Formula; Symmetry; Functional; E_f [eV atom⁻¹]
KLiS; P-6m2; RPA@r²SCAN; -1.4